RPBE predicts that an ordinary Si-O bond near the interface of Si<sub>4</sub>O<sub>5</sub>N<sub>2</sub> with Si(001) (1.4 Å into the amorphous Si4O5N2 from interface 1, total charge 0, reaction: among the atoms of Si-O + H2O, a step that breaks O-H and forms Si-O and O-H) (remark: one path at one site in one model; a more direct path may be much lower; not checked against measurements) has an energy of the transition state relative to the neutral site alone and H2O in the gas of 2.17 eV.
HSE06 predicts that an ordinary Si-N bond near the interface of Si<sub>3</sub>N<sub>4</sub> with Si(001) (1.8 Å into the amorphous Si3N4 from interface 1, total charge 0, reaction: among the atoms of Si-N + H2O, a step that breaks Si-N and O-H and forms Si-O and N-H) (remark: one path at one site in one model; a more direct path may be much lower; more than one step, with one saddle converged; not checked against measurements) has an energy of the transition state relative to the neutral site alone and H2O in the gas of 1.73 eV.